- ordered Sr0.75Ca0.25Zn in No. 123: r²SCAN electric field gradient (EFG) V_zz at calcium nuclei 1.34 ×10²¹ V/m², EFG asymmetry parameter η at the Ca site 0.00, Ca quadrupolar coupling constant C_Q (absolute value) 1.33 MHz, frequency of the uppermost Ca NQR line 0.284 MHz
- Ca2NiPd3Sn4 in No. 115, Sn-119 Moessbauer spectrometry: r²SCAN mean IS (vs. CaSnO3 or SnO2) 1.79 mm/s
- La2Ni in No. 63: r²SCAN width of the photon-energy range with hyperbolic dispersion 0.00 eV, average interband contribution to Im(ε) in the 800–2500 nm range 48
- La4Pd3Sn in Pmm2: r²SCAN average Bader volume of La 24.5 Å3, average Bader volume of Pd 29.1 Å3, average Bader volume of Sn 34.1 Å3
- SrEr2O4 in No. 62: r²SCAN C11 191 GPa, C12 75.9 GPa, C13 68.6 GPa, C22 298 GPa, C23 92.8 GPa, C33 245 GPa
- Cs3NbH8 in Cm: r²SCAN + spin-orbit coupling spin splitting ΔE_VB 8 meV, conduction-electron spin splitting 0.00 meV, coefficient α of the linear-in-k spin splitting in the conduction band 0.06 eV Å
- LiAgYCl5 in No. 15: r²SCAN+rVV10 hull distance 46 meV/atom, E_coh 3.97 eV atom⁻¹, ρ 3.18 g/cm3
- InCrCl6 in No. 5: r²SCAN+U+rVV10 electron band mass 18.00 m₀
- Ti8ZnSb2 in C2/m: r²SCAN volume 17.9 Å3/atom
- Nb6FeAl2 in No. 189: r²SCAN site-resolved magnetic moment (Fe) 0.93 Bohr magnetons
- MnCoB2 in No. 38: r²SCAN site-resolved magnetic moment (Mn) 2.56 Bohr magnetons, site-resolved magnetic moment (Co) 1.06 Bohr magnetons
- Sc2ZnSi2 in No. 12: r²SCAN average Bader volume of Sc 11.8 Å3, average Bader volume of Zn 16.4 Å3, average Bader volume of Si 22.9 Å3